Calculated properties

r2SCAN, against HSE06's band edges run on Al3InP4 (P-43m), substitutional Ag on the Al site finished: donor energy level below the bottom of the conduction band = 2.07 eV, deepest defect transition level, from the nearer of the VBM and CBM = 1.03 eV
a hydrogen-like model (on r2SCAN+rVV10's band mass) run on InAs (indium arsenide), Ag interstitial defect (remark: a hydrogen-like estimate) finished: donor energy level below the bottom of the conduction band = 0.00 eV, deepest defect transition level, from the nearer of the VBM and CBM = 0.00 eV
r2SCAN, against HSE06's band edges run on Ta2Ba2O7 (Cmcm), substitutional Mo on the Ta site finished: donor energy level below the bottom of the conduction band = 1.64 eV, energy of the defect's acceptor level (E_VBM = 0) = 3.07 eV, deepest defect transition level, from the nearer of the VBM and CBM = 1.64 eV
r2SCAN+rVV10, against HSE06's band edges run on SnGe7Te8 (R3m), Fe interstitial defect finished: donor energy level below the bottom of the conduction band = 0.25 eV, deepest defect transition level, from the nearer of the VBM and CBM = 0.25 eV
r2SCAN, against HSE06's band edges run on InAlP2 (P-4m2), interstitial N finished: donor energy level below the bottom of the conduction band = 2.09 eV, energy of the defect's acceptor level (E_VBM = 0) = 1.15 eV, deepest defect transition level, from the nearer of the VBM and CBM = 1.12 eV
r2SCAN, against HSE06's band edges run on brownmillerite In2Sr2O5 (Ima2), substitutional Ag on the In site finished: donor energy level below the bottom of the conduction band = 1.89 eV, energy of the defect's acceptor level (E_VBM = 0) = 1.57 eV, deepest defect transition level, from the nearer of the VBM and CBM = 0.73 eV, photon energy ħω_max at the maximum of the defect emission band = 0.87 eV, classical carrier capture barrier ΔE_b = 0.27 eV
r2SCAN, against HSE06's band edges run on CdCu2SiS4 (Pmn2_1), Na interstitial defect finished: donor energy level below the bottom of the conduction band = 0.25 eV, deepest defect transition level, from the nearer of the VBM and CBM = 0.25 eV
r2SCAN, against HSE06's band edges run on tetragonal cadmium diphosphide, substitutional Cr on the P site finished: donor energy level below the bottom of the conduction band = 1.06 eV, energy of the defect's acceptor level (E_VBM = 0) = 1.08 eV, deepest defect transition level, from the nearer of the VBM and CBM = 1.06 eV, photon energy ħω_max at the maximum of the defect emission band = 0.87 eV, classical carrier capture barrier ΔE_b = 0.56 eV
r2SCAN, against HSE06's band edges run on La2Mo2O9 (LAMOX) (P1), Cl interstitial defect finished: donor energy level below the bottom of the conduction band = 2.50 eV, energy of the defect's acceptor level (E_VBM = 0) = 1.65 eV, deepest defect transition level, from the nearer of the VBM and CBM = 1.65 eV
r2SCAN, against HSE06's band edges run on Bi6Ca4O13 (Amm2), Cl interstitial defect finished: donor energy level below the bottom of the conduction band = 2.60 eV, energy of the defect's acceptor level (E_VBM = 0) = 1.07 eV, deepest defect transition level, from the nearer of the VBM and CBM = 1.07 eV
r2SCAN, against HSE06's band edges run on AgBS2 (I-42d), substitutional Bi on the S site finished: donor energy level below the bottom of the conduction band = 2.15 eV, energy of the defect's acceptor level (E_VBM = 0) = 1.80 eV, deepest defect transition level, from the nearer of the VBM and CBM = 1.21 eV
r2SCAN, against HSE06's band edges run on BeCd3S4 (I-42m), substitutional Ge on the Cd site finished: donor energy level below the bottom of the conduction band = 1.36 eV, deepest defect transition level, from the nearer of the VBM and CBM = 1.34 eV
a hydrogen-like model (on r2SCAN+rVV10's band mass) run on ZnCdTe2 (I-42d), Ag interstitial defect (remark: a hydrogen-like estimate) finished: donor energy level below the bottom of the conduction band = 0.01 eV, deepest defect transition level, from the nearer of the VBM and CBM = 0.01 eV
a hydrogen-like model (on r2SCAN+rVV10's band mass) run on SnAg2Te2Se (Cmc2_1), Cu interstitial defect (remark: a hydrogen-like estimate) finished: donor energy level below the bottom of the conduction band = 0.01 eV, deepest defect transition level, from the nearer of the VBM and CBM = 0.01 eV
r2SCAN, against HSE06's band edges run on Hf3TiO8 (I-42m), Po on Ti's site finished: donor energy level below the bottom of the conduction band = 3.50 eV, deepest defect transition level, from the nearer of the VBM and CBM = 1.66 eV, photon energy ħω_max at the maximum of the defect emission band = 2.66 eV, classical carrier capture barrier ΔE_b = 2.10 eV
r2SCAN, against HSE06's band edges run on verbeekite (palladium diselenide), H interstitial defect finished: donor energy level below the bottom of the conduction band = 0.05 eV, deepest defect transition level, from the nearer of the VBM and CBM = 0.05 eV, energy of the defect's acceptor level (E_VBM = 0) = 0.66 eV